DFT results

Crystal	Symmetry	System	Functional	Remark	Principal value of A(⁶⁹Ga) closest to zero [MHz]	Gallium-69 hyperfine parameter along the principal axis of second-strongest coupling [MHz]	Largest-magnitude principal value of the ⁶⁹Ga hyperfine tensor [MHz]
wurtzite GaN	P6₃mc	Sc on the Ga site neighboring a Ga vacancy, charge -1, spin 1, about Cs symmetry, nucleus: Ga with 4 N at 1.85 to 1.98 Å, 3.31 Å from the atom with the most spin, mean of 2 alike	HSE06 hybrid DFT	the isotropic part lacks core polarization	-5.38	-5.50	-6.09
beta-Ga₂O₃	-	Zn on the Ga site neighboring Zr on the Ga site, charge +1, spin 1/2, on the Ga site with 4 O at a mean 1.84 Å and the Ga site with 6 O at a mean 2.00 Å, about C1 symmetry, nucleus: Ga with 6 O at 1.92 to 2.06 Å, 2.02 Å from the atom with the most spin	HSE06 hybrid DFT	the isotropic part lacks core polarization	-48.1	-48.2	-48.6
ZB GaAs	-	As-on-Ga antisite neighboring Te on the As site, charge 0, spin 1/2, about C3v symmetry, nucleus: Ga with 4 As at 2.44 to 2.45 Å, 7.13 Å from the atom with the most spin, mean of 3 alike	HSE06 hybrid DFT	rough, as it's sensitive to the k-mesh; the isotropic part lacks core polarization	27.2	27.3	31.7